Crystal & Symmetry & Case & Theory & Theoretical direct gap E$_{g}$,dir [eV] \\
\hline
Mg$_{4}$Hg$_{2}$Se$_{4}$TeS & Cm, #8 & - & hybrid DFT (HSE06) & 1.386 \\
Ba2SrCdS4 & Cmmm & - & r2SCAN+rVV10 & 1.722 \\
Ba$_{4}$Hf$_{3}$ZrO$_{12}$ (barium hafnium zirconium oxide) & P4/mmm, #123 & - & DFT-PBEsol & 3.436 \\
Ba$_{4}$Y$_{3}$LuO$_{10}$ (barium yttrium lutetium oxide) & Cm, #8 & (010) in-plane biaxial strain of -1% & r2SCAN+SOC & 3.069 \\